Calculated properties

reaction HCl* → Cl* + H* on Ru/Si-terminated CsCl-type RuSi(110) precovered with 3.1 Cl per nm², 0.97 nm² cell; RPBE//rev-vdW-DF2 (remark: any barrier to entering the layer is left out); saddle-point energy with respect to the gaseous reactant 0.35 eV
amorphous indium gallium zinc oxide with an atomic ratio of In:Ga:Zn = 3:1:2, O atom (bonded to 1 In, 1 Ga and 1 Zn; 2.84 Å from the defect) at an O vacancy holding one H (charge -1; as H on metal; the missing O was bonded to 1 In and 2 Zn; nearest metals Zn at 1.8 Å, Zn at 2.0 Å, In at 2.1 Å, In at 3.3 Å and Ga at 3.4 Å); HSE06 on r2SCAN geometries (remark: such values missed their lab check; a learned potential made the glass; it may ionize in a larger cell; metals trap two of the electrons, and in HSE06 such forms are almost never as stable as charge +1); ¹⁷O quadrupolar coupling constant C_Q 4.40 MHz
GaN (P63mc), recoiling Ga atom, wurtzite structure, bonded to 4 N, 192-atom cell at 0 K, kicked about 3° off the line of one of its bonds, towards that neighbour, 3° from pointing at a bonded neighbour, 108° from the c axis, on a line that passes 0.1 Å from the N atom 1.9 Å ahead; r2SCAN molecular dynamics (remark: not checked against measurements); excess energy of the relaxed damaged cell over the undamaged cell following a recoil of 27.1 eV 14.16 eV; excess energy of the relaxed damaged cell over the undamaged cell following a recoil of 29.7 eV 14.63 eV
bare θ-TaN(0001), ending in Ta, surface Ta atom (bonded to 3 N, and to 2 O of the adsorbate; level with the adsorbate-free surface's top heavy atom; one of 3 alike) beside reacted RuO4 (split into Ru (on Ta) and 4 × O (on Ta)), coverage 1.12 per nm²; r2SCAN on r2SCAN+rVV10 geometries (remark: the surface is metastable, as it has a lower form; other products may be lower); Bader charge on Ta in the ground state 1.55 e; QTAIM charge of Ta in the presence of the core hole, including the hole's charge 0.99 e; range of initial-state Ta 4f7/2 core-level shifts among like atoms (max − min) 0.12 eV
bare TiN(100) slab, one impact of a neutral 25 eV F atom, incident along the normal, aimed at a point 0.1 Å from the highest Ti atom, on a line that passes 0.10 Å from Ti 0.2 Å below the top and 0.10 Å from N 2.2 Å below the top, slab at 0 K, at the moment of the greatest force on the projectile; r2SCAN+rVV10 on r2SCAN geometries (remark: not checked against measurements; one trajectory, not a mean); potential energy relative to the slab at rest and the projectile at infinity 19.15 eV
reaction MoCp(CO)2(NO)* → MoCp(CO)2* + NO* on Mo(321) precovered with 10.8 O per nm², 1.67 nm² cell; rev-vdW-DF2; Mo-N bond length in the transition state (breaking bond) 2.81 Å; ν_imag of the transition state (magnitude, slab frozen) 44 1/cm; net QTAIM charge on the adsorbate in the transition state -2.99 e; E_ZPE(TS) − E_ZPE(IS) -0.04 eV
added carbon atom in amorphous Ti35Si22N43, mean over cells; r2SCAN on a learned potential's geometries (remark: a learned potential made the glass); average hop distance along the lowest-barrier percolating path 1.3 Å
β-Si3N4, Hg incorporated on the Si sublattice, charge -3, spin 1/2, about Cs symmetry, nucleus: N with 3 Si at 1.74 to 1.79 Å, 2.61 Å from the atom with the most spin; hybrid DFT (HSE06) (remark: this charge is never the stable one); isotropic part of the nitrogen-14 hyperfine tensor 9.18 MHz; ¹⁴N dipolar HFCC A_dip (A∥ = A_iso + 2A_dip) 4.47 MHz; e²Qq/h (¹⁴N) -2.02 MHz; quadrupole asymmetry parameter 0.21; Voronoi spin population of the atom 0.086 electrons; s-orbital spin population in the atom's PAW sphere 0.004 electrons
hydroxylated monoclinic HfO2(-111), with 2.3 terminal OH and 2.3 bridging OH per nm², Cl atom (bonded to Nb; Cl-Nb 2.32 Å; one of 2 alike) of intact adsorbed NbCl5, coverage 0.76 per nm²; r2SCAN ΔSCF on r2SCAN+rVV10 geometries (remark: not checked against measurements; a bond of the surface opens); Cl 2p3/2 chemical shift referenced to gas-phase NbCl5, mean of 5 Cl bonded to Nb -1.83 eV; ΔBE_i(Cl 2p3/2) vs. gas-phase NbCl5 (Cl bonded to Nb), mean over 5 such atoms -0.73 eV; screening contribution to the Cl 2p3/2 CLS with respect to Cl bonded to Nb in NbCl5(g), averaged over 5 such reference atoms -1.10 eV
rutile TiO2 supercell (16 formula units) with 1 P substituting for Ti and 1 N for O, lowest arrangement found, stress-free, space group Cm, the ideal rutile cell's axes a ≤ b; PBEsol on r2SCAN+rVV10 geometries (remark: not checked against measurements; the rutile cell is partly reconstructed; the rutile cell can't hold a distortion that may lower it); a-axis Born effective charge averaged over the Ti atoms 5.63 e; mean Born effective charge Z*_bb of Ti 5.77 e; mean Born effective charge Z*_cc of Ti 7.07 e; a-axis Born effective charge averaged over the P atoms 5.34 e; mean Born effective charge Z*_bb of P 2.95 e; mean Born effective charge Z*_cc of P 4.11 e
diffusion of Nb along the coincidence interface between Ir(111) and Ti-terminated TiN(111), matched at 16:13 surface cells, rotated by 13.9°, TiN strained by 0.8% and 0.8%; DFT (r2SCAN) (remark: this method missed its lab check; an idealized interface); relative stability of substitutional Nb (energy above the lowest-energy Nb state there) 0.00 eV
initially bare MgO(100) after replacing 11.4 O per nm² with S, reaction O(surface) + H2S(g) → S(surface) + H2O(g), 1.41 nm² cell; rev-vdW-DF2//r2SCAN+rVV10 (remark: not checked against measurements; a rebuilt layer, which a real surface needn't reach; the slab may be too thin); average reaction energy from zero to this coverage 0.78 eV; mean reaction energy between 8.5 nm⁻² and this coverage 0.66 eV